First-principles data

| compound | symmetry | system | theory | result |
|---|---|---|---|---|
| Cu2MoO5 | P-1 | - | DFT (r2SCAN) | volume 10.9 Å³ per atom |
| InPS₂Si | #156 | - | r2SCAN+rVV10 | calculated band gap 1.72 eV |
| FeSi₂Ta | #64 | no spin | DFT (r2SCAN) | formation energy -0.43 eV per atom |
| BeO₅SiZr | #14 | - | DD-r2SCANH with spin-orbit coupling | excess of the least direct gap over the band gap by DD-r2SCANH 0.06 eV |